First-principles data

chromium diarsenide in P63/mmc; MS2; computed E_gap 0.00 eV